| Compound | Case | Method | Remark | σAC (2D stress along armchair, positive for tension) [N/m] | Zigzag component of the 2D stress (tension taken as positive) [N/m] |
|---|---|---|---|---|---|
| an SnS-type monolayer of SnS | at +2% strain along the armchair axis with the other axis held, relaxed from a polar start | LDA | not checked against measurements | 0.49 | 0.34 |
| an SnS-type monolayer of SnSe | at +4% strain along the zigzag axis with the other axis held, relaxed from a polar start | r2SCAN+rVV10 | not checked against measurements | 0.67 | 1.47 |